Calculated properties

When the initial uptake of WCl5 after the inhibitor acetylacetone (enol) (100 Pa; a layer with a one-molecule gap in each cell wherever it stays) on bare W(110) against amorphous Si3N4 having 4.3 NH2 and 4.3 NH sites per nm² (precursor pressure of 10 Pa) is calculated with transition-state theory on optB88-vdW//r2SCAN+rVV10 (no better than guessing on published processes) (remark: r2SCAN+rVV10 missed its lab check on sticking probabilities; first steps on ideal surfaces, not a film's selectivity; one patch of a glass that a learned potential made; the slab has a lower form; this approach missed its lab check on selectivity; uptake on W(110) may be too high), the log10 of the uptake selectivity for W(110) over Si3N4 (ratio of rates) at 400 °C is 7.2 and the log10 of the uptake selectivity for W(110) over Si3N4 (ratio of rates) at 550 °C is 6.9.